When Lu-doped antipolar orthorhombic Pbca HfO₂ with 6.25% Lu on the cation sites and 1.56% charge-compensating O vacancies on the O sites (clamped to the polar phase's (001) plane at 0% biaxial strain, in its own lowest orientation, one quasi-random Hf30Lu2O63 cell) is calculated with r2SCAN+rVV10, the effective coordination of Lu atoms is 6.4, the average length of bonds to Lu is 2.217 Å, the effective coordination of Hf atoms is 6.8, the average length of bonds to Hf is 2.135 Å, the effective coordination of O atoms is 3.4 and the average length of bonds to O is 2.137 Å.